* AISe (AgInSe2) (#166), Cd atom occupying an Ag lattice site, substituted fraction x = 1/7: GGA-PBEsol D(E) averaged from about 0.4 eV below to about 0.4 eV above E_F 0.284 states/eV per atom
* Hf3S2SeTe3 (P31m), neutral Te vacancy, 27-atom cell, from the pure elements: r2SCAN+D3(BJ) formation enthalpy 3.02 eV
* Cs2PaF7 (#15), neutral F vacancy (site 1 of 4), simulation box of 40 atoms: PBEsol0 calculated largest E_g near the Fermi energy 5.834 eV, calculated occupied-unoccupied gap 0.717 eV, total spin moment m_s of the cell 1 μB, highest spin moment of any atom 0.578 μB
* Ag2In (#62): optPBE-vdW (remark: doubtful: it includes the strain energy of another functional's geometry) E_f 0.01 eV/atom
* Pt, (10-10) film, about 10 Å thick, with Rh for the outermost Pt: HSE06 hybrid DFT calculated band gap 0.00 eV
* NbSn2 (#139), (100) face, slab thickness = 9.1 Å: GGA-PBEsol calculated band gap 0.00 eV [observed: bulk NbSn2 (Fddd): band gap = 0 eV (a metal, no gap)]
* ordered Ba0.5Sr0.25Ca0.25Te (#10): HSE06 hybrid DFT calculated largest E_g near the Fermi energy 2.273 eV, calculated occupied-unoccupied gap 2.273 eV
* ε-Ti2N (P42/mnm), (101) surface, 10.2 Å film: r2SCAN meta-GGA D(E) averaged from about 0.2 eV below to about 0.2 eV above E_F 0.890 states/eV per atom
* LaYAl2 (#123): PET-MAD-S 1.6 (machine-learned potential) frequency of the lowest Γ-point optical mode (negative values denote imaginary frequencies) 94.59 cm-1
* KNa2P (#59), (010) face, slab thickness = 9.6 Å: vdW-DF3-opt2 E_vac − E_CBM 2.54 eV
* Mn2HfWO8 (#65), (010) face, slab thickness = 3.5 Å: GGA-PBEsol (remark: not the ground state) ionisation energy 7.04 eV
* BaFe2Si2 (#139), (101) face, slab thickness = 7.6 Å: r2SCAN meta-GGA magnetic moment 0.97 Bohr magnetons per atom
* YbPb (#123): HSE06 hybrid DFT calculated band gap 0.00 eV
* ordered AlP0.4As0.4Sb0.2 (#8): GGA-PBEsol calculated band gap 0.76 eV
* ScZrCu4Ga2 (#187), neutral Cu vacancy (next to 4 Cu, 3 Ga, 3 Sc and 1 Zr), simulation box of 32 atoms: r2SCAN meta-GGA D(E) averaged from about 0.4 eV below to about 0.4 eV above E_F 0.457 states/eV per atom
* Co2ZrTi2Ge4 (#12): r2SCAN meta-GGA calculated band gap 0.00 eV
* Sc8P4SeS3 (Fmm2): HSEsol D(E) averaged from about 0.4 eV below to about 0.4 eV above E_F 0.294 states/eV per atom
* HfTaB4 (#191), (11-20) face, slab thickness = 4.7 Å: r2SCAN meta-GGA electron work function 4.73 eV
* Pd2Te3 (#166), neutral Te on the Pd site, simulation box of 35 atoms: MGGAC D(E) averaged from about 0.4 eV below to about 0.4 eV above E_F 0.512 states/eV per atom
* Ag3SeF2 (#71), (010) face, slab thickness = 5.2 Å: TM (remark: doubtful) electron work function 5.21 eV
* SbNS (P21/c): TASK (remark: doubtful) effective mass of electrons 0.72 m₀
* ordered ZnTa0.5Nb1.5N4 (#166): MACE-MPA-0 (machine-learned potential) G_H 84.71 GPa, E_Hill 220.9 GPa, maximum zone-centre phonon frequency ω_max of the modelled cell 661.9 cm-1, Voigt-Reuss-Hill Poisson ratio ν_VRH 0.304, isotropic aggregate V_P 6.606 km s⁻¹, v_t (polycrystal) 3.508 km s⁻¹
* Al6P2As3Sb (P3m1), Te substituting for As (site 3 of 3), 1 in 12: GGA-PBEsol substitution energy E_sub 1.07 eV
* Ag8Cu (C2/m): WC E_f 0.04 eV/atom
* Zn4InPbSi2As8 (Amm2): GGA-PBEsol V/N 23.3 Å3/atom
* IrPt8 (#139), (110) face, slab thickness = 11.7 Å: vdW-DF-cx (remark: doubtful: it includes the strain energy of another functional's geometry) surface energy γ 2.38 J/m2
* Ag2Al (C2/m): GGA-PBEsol D(E) averaged from about 0.2 eV below to about 0.2 eV above E_F 0.279 states/eV per atom
* NpOSe (P4/nmm), (100) surface, 9.5 Å film: GGA-PBEsol magnetic moment 1.00 Bohr magnetons per atom
* CsPbInBr6 (#149): SevenNet-l3i5 (machine-learned potential) G_H 3.39 GPa, E_Hill 8.89 GPa, elastic modulus C11 17.93 GPa, elastic modulus C12 10.98 GPa, elastic modulus C13 5.03 GPa, elastic modulus C33 6.55 GPa
* HfNb3CN2 (#44): r2SCAN+rVV10 V/N 12.4 Å3/atom
* SrCo2GeP (#107): GGA-PBEsol E_f -0.69 eV/atom
* NaMn3O6 (#12), (010) face, slab thickness = 8.4 Å: r2SCAN+rVV10 ionisation energy 5.26 eV